At the RPBE level, a CaMg2Sb2(0001) slab (No. 164) (15.2-Å-thick slab) (remark: doubtful: it includes the strain energy of another functional's geometry) shows a surface energy γ of 0.47 J m⁻².
According to PBE, a MoB4(110) slab (No. 71) (15.2-Å-thick slab) (remark: doubtful: it includes the strain energy of another functional's geometry) has a surface energy γ of 1.96 J m⁻².